First-principles data

B1 Mo1 O3 (space group R-3c, #167), start: HSE06 by spin-polarised G0W0@HSE06 (with r²SCAN+U's spin-orbit coupling added) => SOC-corrected G₀W₀ bandgap (HSE06 starting point) 3.96 eV, conduction band edge spin splitting (HSE06+G0W0 with SOC) 0.00 eV, E(lowest empty d) − E_CBM (G₀W₀/HSE06 + SOC) 0.00 eV
Be2 N2 O1 Si1 (space group I-4m2, #119), temperature: 300, grain: 20 by DFT-r2SCAN => r2SCAN-BTE phonon thermal conductivity at 300 K, maximised over all directions 262.26 W/m·K, directionally averaged lattice thermal conductivity κl at 300 K for a monoisotopic composition (Peierls–Boltzmann equation, r2SCAN) 222.13 W/m·K, four-phonon contribution to the total scattering rate of heat-carrying phonons at 300 K (BTE, r2SCAN) 3.4 %, MFP below which phonons contribute 50% of κ_lat at 300 K (r²SCAN, BTE) 99.1 nm, phononic thermal conductivity κph parallel to the crystallographic a axis at 300 K from the BTE at the r2SCAN level 262.26 W/m·K, r2SCAN lattice thermal conductivity κL in the b direction at 300 K from the phonon Boltzmann equation 262.26 W/m·K
V2ReMn (space group Fm-3m) by r²SCAN, with independent particles => extinction coefficient κ of the film at a wavelength of 365 nm 3.64, index of refraction of the film at 365 nm 3.89
Pt4 Se3 Te1 (space group R3m, #160) by vdW-DF3-opt2 => E_form -0.28 eV atom⁻¹
In3 S4 (space group Cm, #8) by DFT-r2SCAN => magnetic moment 0.00 μB/atom
S1 Se2 Y1 (space group Cmcm, #63) by r²SCAN+rVV10 => transport spin polarisation Pt (negative for minority spin) 0.00 %, rms electron velocity at the Fermi level 16.98 10⁵ m/s, minimum plasma frequency over all directions 0.31 eV, ρ0λ 16.5 10⁻¹⁶ Ω m², product of bulk resistivity and mean free path along the most favourable axis 11.0 10⁻¹⁶ Ω m², a-axis plasma energy ħω_p 8.69 eV
Ge2 Se1 Te1 (space group R3m, #160) by DFT-HSE06 => calculated band gap 0.76 eV
Ca1 In2 Rh1 (space group Cmcm, #63) by DFT-r2SCAN => magnetic moment 0.00 μB/atom
B1 Bi1 Cd2 F4 (space group I-4, #82) by DFT-HSE06 => average volume per atom 25.4 Å^3/atom
SnBi2Sb2 (space group P3m1) by r²SCAN+rVV10 => average volume per atom 31.4 Å^3/atom
Hf4 Ir4 Li6 Mg1 Sn5 (space group I-4, #82) by DFT-r2SCAN => average volume per atom 16.7 Å^3/atom
Al3 O6 Sc1 (space group R3, #146) by DFT-HSE06 => calculated band gap 7.15 eV